LDA (VWN) gives Fe7Ni (space group C2/m) (+1.6% axial strain in the [100] direction) a density of states N(E) averaged over approximately EF ± 0.2 eV of 1.017 states/eV per atom, a spin polarization near EF of -1.36 % and a highest spin magnetic moment among all atomic sites of 2.446 Bohr magnetons. PBEsol gives La2O2Se (space group P-3m1) a lattice parameter a of 4.046 Å, a lattice parameter c of 7.093 Å, a mass density of 6.421 g/cm³ and a ⟨dNN⟩ of 2.531 Å. Experiment gives La2O2Se (P-3m1) a = 4.07, c = 7.124 Å (hexagonal La2O3 type). PBE+U predicts that SrMo2Cr2O9 (space group I4/mmm) has a lattice parameter a of 3.917 Å and a lattice parameter c of 25.81 Å. GLLB-SC predicts that GeY2Sb2Te7 (space group P3m1) (+3% biaxial strain in the (0001) plane) has a computed minimum vertical band gap of 0.791 eV.